DFT results

[BLYP] zinc cobaltite in Fd-3m, no. 227: heat of formation = -1.33 eV atom⁻¹